Calculated properties

N vacancy in the near-interface region of Si3N4 on polar-face Al0.25Ga0.75N, 1.2 Å into the amorphous Si3N4 from interface 1, the metal face, (0001), of Al0.25Ga0.75N against Si3N4, at a site bonded to 1 Ga + 2 Si | HSE06 hybrid DFT (remark: one site in one model; the glass itself may hold the carrier; this method missed its lab check) | E_T,vert(+1→0) − E_V(Al0.25Ga0.75N) 3.85 eV | structural relaxation energy after vertical charging, q = +1 to q = 0 0.92 eV | E_T,vert(0→+1) − E_V(Al0.25Ga0.75N) 2.07 eV | structural relaxation energy after vertical charging, q = 0 to q = +1 0.86 eV | ΔQ (+1/0) 2.4 amu^½ Å
amorphous In-Ga-Zn oxide (In:Ga:Zn = 2:1:1), In atom (neighbours O at 2.03, 2.17, 2.18, 2.18 and 2.20 Å; nearest metal Zn at 2.77 Å; 2.17 Å from the defect) at an O vacancy (charge +1; the missing O was bonded to 1 In, 1 Ga and 1 Zn; nearest metals Zn at 1.7 Å, Ga at 2.0 Å, In at 2.2 Å, Ga at 2.8 Å and Zn at 3.5 Å) | HSE06 on r2SCAN geometries (remark: a learned potential made the glass; it may ionize in a larger cell; this form is never the stable one in HSE06) | N_s↑ − N_s↓ in the atom's PAW sphere 0.023 electrons | spin-up minus spin-down p occupancy of the atom's PAW sphere 0.031 electrons | d-orbital spin population in the atom's PAW sphere 0.016 electrons
GaN, nitrogen–gallium divacancy, net spin 0 μB at charge 0 and 1 μB at charge -1 | HSE06 hybrid DFT | (0/−) thermodynamic transition level above the valence band edge 1.54 eV | (0/−) thermodynamic transition level below the conduction band edge 1.67 eV
amorphous HfO2 with 6.7 OH per 100 Å² of surface, reaction O-H* + Hf(NMe2)4 → O-Hf(NMe2)3* + HNMe2 (Hf(NMe2)4 = tetrakis(dimethylamido)hafnium) at a full inhibitor layer of (dimethylamino)trimethylsilane (bound by SiMe3(NMe2) + H* → SiC3H9* + C2H7N; 2.5 per nm²), 1.19 nm² cell, gas at 10 Pa | transition-state theory on optB88-vdW//r2SCAN+rVV10 (remark: not checked against measurements; a surface atom is drawn up, over an unknown barrier; one patch of a glass that a learned potential made; the top may be a constrained point on the way into the layer; with estimated vibrations) | base-10 logarithm of the per-site net rate in s⁻¹ at 150 °C, assuming no competing reactions -10.2 | base-10 logarithm of the per-site net rate in s⁻¹ at 250 °C, assuming no competing reactions -9.3 | base-10 logarithm of the per-site net rate in s⁻¹ at 350 °C, assuming no competing reactions -8.7
a-InGaZnO4 functionalized with OH at 6.9 groups/nm², Hf atom (in C6H18HfN3; bonded to 3 N, and to 2 O of the surface) of the adsorbed product of the step O-H* + Hf(NMe2)4 → O-Hf(NMe2)3* + HNMe2, coverage 0.86 per nm² | r2SCAN on r2SCAN+rVV10 geometries (remark: one small patch, and a learned potential made the glass; the surface is metastable, as it has a lower form; the product may have lower forms) | ground-state partial charge on Hf from Bader analysis 2.44 e | net Bader charge of the core-ionized hafnium atom, core-hole charge included 2.49 e | Bader electron gain ΔN of the adsorbate in response to core ionization (overestimates the transferred charge) 0.35
β-Si3N4 (0001) facet functionalized with NH2 at 6.0/nm² and NH at 6.0/nm², C atom (bonded to 3 H and C; one of 4 alike) of intact adsorbed Hf(OEt)4, coverage 0.67 per nm² | r2SCAN ΔSCF on r2SCAN+rVV10 geometries (remark: its lab check passed, but had no case like this) | carbon 1s ionisation energy referred to the adsorbate-free surface's vacuum level after calibration against a single measured line 289.19 eV
zinc-blende GaAs [F-43m], Pt on Ga's site, net spin 1 μB at charge 0 and 0 μB at charge -1 | r2SCAN meta-GGA (remark: the spin is unsure) | ΔQ (0/-1) 3.55 amu^½ Å | largest shift in atomic position between the relaxed 0 and -1 charge states 0.15 angstrom
the gas-phase ligand exchange MoF5 + Al(CH3)3 → Mo(CH3)F4 + Al(CH3)2F | PW6B95-D3(BJ)//ωB97X-D3(BJ) (remark: not checked against measurements) | ΔH_r(T = 298 K) -123.7 kJ mol⁻¹
a-In–Ga–Zn–O with cation ratio In:Ga:Zn = 4:2:3, In atom (bonded to 6 O; 3.82 Å from the defect) at an O vacancy holding one H (charge +1; as H on metal; the missing O was bonded to 1 In, 1 Ga and 1 Zn; nearest metals Ga at 2.0 Å, Zn at 2.0 Å, In at 2.2 Å, In at 3.2 Å and In at 3.3 Å) | r2SCAN meta-GGA (remark: such values missed their lab check, which had only other elements; a learned potential made the glass; includes a lasting rearrangement of the glass) | ¹¹⁵In NQCC (C_Q) 156 MHz | quadrupolar asymmetry 0.37
Hf0.5Zr0.5O2 with the monoclinic P21/c structure, Gd acceptors on 12.5% of the cation sublattice, O-site vacancies (3.12%) providing charge compensation, stress-free, one quasi-random Hf14Zr14Gd4O62 cell | HSE06 hybrid DFT | average clamped static dielectric constant 18.2 | smallest principal component of the clamped static dielectric tensor 15.9 | intermediate principal static κ at fixed strain 18.6 | largest principal static dielectric constant at fixed strain 20.2
2×1-reconstructed clean Si(001), reaction SbH3(g) → SbH2* + H* (dissociative adsorption) at neighbouring atoms of two dimers in one row (bare Si and bare Si), 2.36 nm² cell | RPBE//r2SCAN+rVV10 (remark: not checked against measurements) | binding energy before reaction (negative if bound) -0.21 eV
HfZrO4 [P-1], interstitial Ti, an ordered alloy | HSE06 hybrid DFT (remark: a lower state may be missing; this method missed its lab check on levels) | 0–0 transition energy for electron capture starting from charge state +4 3.09 eV | relaxation energy E_rel (electron capture, initial charge +4) 1.31 eV | mean energy of the phonons coupled to electron capture by a center of charge +4 70 meV | lower-bound estimate of the Huang–Rhys parameter S for electron trapping in charge state +4 18.6 | classical nonradiative multiphonon (NMP) barrier for electron capture in charge state +4 0.61 eV | photoluminescence peak energy for radiative recombination of a conduction-band electron with the defect in charge state +4 1.78 eV
reaction of Si(OH)3-N(SiH3)2 (Si3N4 cluster model) with two HF in water to break the Si–N bond, 3 further explicit waters, etchant at 1 mol/L, its parts already together, an alternative to the lowest path found, associative path | r2SCAN-D4/SMD//B3LYP-D4 (remark: this method missed its lab check; ωB97M-V's Si-N barriers are far below those from measured etch rates) | Δ‡G at 25 °C (greatest increase from the reactants or any preceding local minimum) 68.2 kJ mol⁻¹
cubic Y2O3 [Ia-3], boron on the oxygen site | HSE06 hybrid DFT (remark: a charge may not be stable; the carriers may be the host's own; a further charge may be stable) | lowest thermodynamically stable charge state -3 e
gaseous Mo(CO)4(PMe3)⁻, doublet, anion of: tetracarbonyl(trimethylphosphine)molybdenum | ωB97X-D3(BJ) | shortest Mo–C bond length (central atom to ligand) 1.921 angstrom | largest Mo–C separation between centre and ligand 2.017 angstrom | Mo–P distance 2.417 angstrom | θ_min(C–Mo–C) 91 ° | ∠(C–Mo–C)_max 164 ° | smallest C–Mo–P bond angle 87 °
rutile SnO2, sodium on the tin site, charge -3, no free-carrier scattering, averaged over directions | PBEsol (partly with r2SCAN force constants) + T-matrix and Boltzmann transport (remark: the same calculation in r2SCAN missed its lab check on dopants that give free carriers; the defect's scattering is probably a little low; the change in the bonds probably reaches beyond the atoms calculated) | 300 K lattice thermal conductivity at a defect density of 1E17 cm-3 38.3 W/m·K | κ_lat(300 K) at a defect concentration of 1×10¹⁸ cm⁻³ 38.2 W/m·K | lattice thermal conductivity at 300 K for a defect concentration of 1 × 10¹⁹ cm⁻³ 36.4 W/m·K | lattice thermal conductivity (LTC) with 1 × 10^20 defects/cm^3 at T = 300 K 26.9 W/m·K | phonon heat conductivity for 1 × 10²¹ defects per cubic centimeter at 300 K 12.3 W/m·K